DFT results

formula, symmetry, method, result
CaMn(HAsO4)2·2H2O, P-1, r2SCAN+U+rVV10, elastic tensor component C45 -1.5 GPa; elastic tensor component C46 0.6 GPa; elastic tensor component C56 1.7 GPa
NaCoHfS3, "P21/m, no. 11", r2SCAN, saturation magnetisation μ_0M_s 0.20 T
CaTiSn(PO4)3, "R3c, no. 161", r2SCAN+U, Vzz(Ca) -4.67 ×10²¹ V/m²; ηQ(Ca) 0.00; size of the Ca NMR quadrupolar coupling CQ 4.61 MHz; frequency of the uppermost Ca NQR line 0.988 MHz; Vzz(Ti) -9.42 ×10²¹ V/m²; ηQ(Ti) 0.00
Zr10Zn3Bi3, "P-62m, no. 189", r2SCAN, avg. Bader charge (Zr) 0.94 e; avg. Bader charge (Zn) -1.48 e; avg. Bader charge (Bi) -1.67 e